F on Cl-saturated Si(100)-2×1 (one Cl per dimer atom) (coverage of 0.85 nm⁻²) was studied in ωB97M-V//r2SCAN+rVV10 (remark: not checked against measurements; a bond of the surface opens), where its adsorption energy (negative if bound) equals -3.69 eV and its adsorption energy (against half a free F2 molecule) equals -2.88 eV.

Within r2SCAN+rVV10, CO$_{2}$/a-Si$_{3}$N$_{4}$ (4.3 NH$_{2}$ nm⁻², 4.3 NH nm⁻²) (non-dissociative adsorption, θ = 0.86 nm⁻²) (remark: not checked against measurements; one small patch, and a learned potential made the glass; the surface is metastable, as it has a lower form; at best metastable, as a reacted form is lower in r2SCAN+rVV10) is found to have an adsorption energy (negative if bound) of -0.46 eV.

Within RPA@PBEsol//r2SCAN+rVV10, H$_{2}$S adsorbed on amorphous Al$_{2}$O$_{3}$ (F: 7.2 nm⁻²) (non-dissociative adsorption, θ = 0.90 nm⁻²) (remark: not checked against measurements; one small patch, and a learned potential made the glass; the surface is metastable, as it has a lower form; a bond of the surface opens) is found to have an adsorption energy (negative if bound) of -0.75 eV.

BH$_{3}$ on F/Ir(111) at an F precoverage of 13.6 atoms/nm² (1.03 nm² of surface per periodic cell) was studied in r2SCAN+rVV10//rev-vdW-DF2 (remark: the same calculation in rev-vdW-DF2 missed its lab check on clean surfaces), where its adsorption energy (negative if bound) equals -0.21 eV.

Within HSE06-D3//r2SCAN+rVV10, SiMe2(NMe2)2 adsorbed on bare Si0.5Ge0.5(100), with buckled dimers (p(2×2)) (non-dissociative adsorption, θ = 0.82 nm⁻²) (remark: the same calculation in r2SCAN+rVV10 missed its lab check; one random arrangement of the alloy; at best metastable, as a reacted form is lower in r2SCAN+rVV10) is found to have an adsorption energy (negative if bound) of -1.84 eV.

Cl adatom on the Mo(110) surface with an initial Cl areal density of 7.1 nm⁻² (1.12 nm² of surface per periodic cell) was studied in r2SCAN+rVV10//rev-vdW-DF2 (remark: the same calculation in rev-vdW-DF2 missed its lab check on clean surfaces; the layer rearranges into a higher form than its reference, and a lower one may exist), where its adsorption energy (negative if bound) equals -3.82 eV and its change in adsorption energy from the clean surface (positive if weaker) equals 0.75 eV.

O$_{3}$ adsorbed on hydroxylated monoclinic HfO$_{2}$($\bar{1}$11) with 2.3 × 10¹⁴ terminal and 2.3 × 10¹⁴ bridging OH per cm² (non-dissociative adsorption, θ = 0.76 nm⁻²) was studied in RPBE-D3//r2SCAN+rVV10 (remark: not checked against measurements), where its adsorption energy (negative if bound) equals -0.48 eV.

Within rev-vdW-DF2//r2SCAN+rVV10, HCOOH on partially silylated alpha-cristobalite SiO$_{2}$(101) with 2.4 OSiMe3 and 2.4 OH per nm² (non-dissociative adsorption, θ = 0.61 nm⁻²) (remark: not checked against measurements; distant slab atoms move, so it may depend on the cell's size; one of several forms of this termination; at best metastable, as a reacted form is lower in r2SCAN+rVV10) is found to have an adsorption energy (negative if bound) of -0.70 eV.

Al/Rh-terminated RhAl(110) with adsorbed AlFI$_{2}$ was studied in RPBE//rev-vdW-DF2 (remark: the same calculation in rev-vdW-DF2 missed its lab check; a bond is so stretched that an adsorbate may be little more than its pieces; some starts fell apart, so it may be short-lived), where its adsorption energy (negative if bound) equals -1.86 eV and its formation energy (against Al(s), HF(g), HI(g) and H2(g)) equals -4.82 eV.

Within HSE06-D3//r2SCAN+rVV10, WF$_{6}$ on F-terminated wurtzite ZnO(10$\bar{1}$0), 11.9 F per nm² (non-dissociative adsorption, θ = 0.75 nm⁻²) (remark: not checked against measurements; the surface is metastable, as it has a lower form; at best metastable, as a reacted form is lower in r2SCAN+rVV10; a bond of the surface opens) is found to have an adsorption energy (negative if bound) of -0.53 eV.

Within r2SCAN+rVV10, ZrCl4 adsorbed on fluorinated anatase TiO2(101), with 5.2 terminal F and 5.2 bridging F per nm² (coverage 0.86 per nm², intact) (remark: not checked against measurements) is found to have an adsorption energy (negative if bound) of -0.56 eV.

Within optB88-vdW//rev-vdW-DF2, the N-covered (12.1 atoms/nm²), Al/Sc-terminated Al$_{3}$Sc(111) surface with one Br adatom added (1.16 nm² of surface per periodic cell) (remark: the same calculation in rev-vdW-DF2 missed its lab check on clean surfaces; the surface itself rearranges; the layer rearranges into a lower form than its reference; an adsorbed state may be short-lived; the layer has a lower arrangement that the search missed; may include a further rebuilding of the surface) is found to have an adsorption energy (negative if bound) of -4.24 eV and a change in adsorption energy from the clean surface (positive if weaker) of -0.69 eV.

Within rev-vdW-DF2, NHNH on F/Rh(111) at an F precoverage of 11.9 atoms/nm² (1.01 nm² of surface per periodic cell) (remark: this method missed its lab check on clean surfaces) is found to have an adsorption energy (negative if bound) of -2.45 eV and a change in adsorption energy from the clean surface (positive if weaker) of -0.44 eV.

(3-aminopropyl)triethoxysilane adsorbed on TiN(111), with a full layer of O in the places of the next N, and H on one O in three (non-dissociative adsorption, θ = 0.62 nm⁻²) was studied in r2SCAN+rVV10 (remark: not checked against measurements; an idealized termination; at best metastable, as a reacted form is lower in r2SCAN+rVV10), where its adsorption energy (negative if bound) equals -1.90 eV.

Within vdW-DF2, N$_{2}$O adsorbed on Ru(0001) precovered with 1 ML H in fcc hollows (non-dissociative adsorption, θ = 0.99 nm⁻²) (remark: not checked against measurements) is found to have an adsorption energy (negative if bound) of -0.17 eV.

Within RPBE, CF on the bare cobalt (0001) surface (non-dissociative adsorption, θ = 1.19 nm⁻²) (remark: the same calculation in r2SCAN+rVV10 missed its lab check) is found to have an adsorption energy (negative if bound) of -4.15 eV.